First-principles data

sodium trithiophosphate in Cmc2_1, orthorhombic was studied in r2SCAN, where its average self-force constant of Na equals 40 N/m, its average self-force constant of P equals 543 N/m, its average self-force constant of O equals 318 N/m and its average self-force constant of S equals 135 N/m.

Cu2MnGeS4 in I-42m was studied in r2SCAN, where its average self-force constant of Cu equals 65 N/m, its average self-force constant of Mn equals 104 N/m, its average self-force constant of Ge equals 230 N/m and its average self-force constant of S equals 153 N/m.

SrCa3Te4 in Cmmm, orthorhombic was studied in r²SCAN+rVV10, where its average self-force constant of Sr equals 76 N/m, its average self-force constant of Ca equals 60 N/m and its average self-force constant of Te equals 72 N/m.

Within r2SCAN, BaAl2O(BO3)2 in R32 is found to have an average self-force constant of Ba of 100 N/m, an average self-force constant of Al of 479 N/m, an average self-force constant of B of 648 N/m and an average self-force constant of O of 365 N/m.

Within r2SCAN, Ag2BeGeS4 in I-4 is found to have an average self-force constant of Ag of 47 N/m, an average self-force constant of Be of 120 N/m, an average self-force constant of Ge of 247 N/m and an average self-force constant of S of 151 N/m.

perovskite praseodymium orthochromite was studied in r²SCAN+U, where its average self-force constant of Pr equals 201 N/m, its average self-force constant of Cr equals 373 N/m and its average self-force constant of O equals 196 N/m.

Within r²SCAN+rVV10, CsTbCdSe3 in Cmcm, orthorhombic is found to have an average self-force constant of Cs of 26 N/m, an average self-force constant of Tb of 104 N/m, an average self-force constant of Cd of 105 N/m and an average self-force constant of Se of 94 N/m.

Ho(OH)2Cl in P2_1/m, monoclinic was studied in r²SCAN+rVV10, where its average self-force constant of Ho equals 231 N/m, its average self-force constant of O equals 390 N/m, its average self-force constant of H equals 275 N/m and its average self-force constant of Cl equals 67 N/m.

Within r²SCAN+U, Mg2CrV3O8 in R-3, rhombohedral is found to have an average self-force constant of Mg of 198 N/m, an average self-force constant of Cr of 352 N/m, an average self-force constant of V of 311 N/m and an average self-force constant of O of 226 N/m.

Within r²SCAN+rVV10, AsP3 in Cm, monoclinic is found to have an average self-force constant of As of 174 N/m and an average self-force constant of P of 180 N/m.

Within r²SCAN+rVV10, BaSrNI in R-3m, rhombohedral is found to have an average self-force constant of Ba of 79 N/m, an average self-force constant of Sr of 81 N/m, an average self-force constant of N of 62 N/m and an average self-force constant of I of 49 N/m.

brownmillerite Ca2MnGaO5 in Pnma, orthorhombic was studied in r²SCAN+U, where its average self-force constant of Ca equals 125 N/m, its average self-force constant of Mn equals 311 N/m, its average self-force constant of Ga equals 360 N/m and its average self-force constant of O equals 176 N/m.